| Compound | System | Method | Remark | Result |
|---|---|---|---|---|
| one chlorine atom introduced into the amorphous Al60Ti40 structure | mean over cells, most stable site half filled in equilibrium with ideal Cl2 gas | RPBE on rescaled r2SCAN geometries | not checked against measurements; a site's energy may be too low, if the glass itself settled; a most stable site has a host atom moved to another place, and a lower one may have been missed; the glass itself settled at a site, which makes this unsure; a learned potential made the glass | log₁₀(p/bar) of the gas at 25 °C 2.3; log₁₀(p/bar) of the gas at 100 °C 3.7; log₁₀(p/bar) of the gas at 400 °C 6.0 |
| a shorted capacitor of polar (Pca21) Hf0.5Zr0.5O2 (001) between N-ended TiN(111) electrodes | 8 cation planes thick, ordered alloy, rock-salt TiN strained to fit the film, abrupt single-domain model, polarization counted from cubic fluorite, with 1/2 H added for each outermost cation at its top interface, at the bottom electrode | PBEsol on r2SCAN+rVV10 geometries | the same calculation in r2SCAN+rVV10 missed its lab check; an electrode reconstructed; includes any change in the interface's bonding | n-type SBH difference between polarization states (away from minus toward the electrode) -1.59 eV |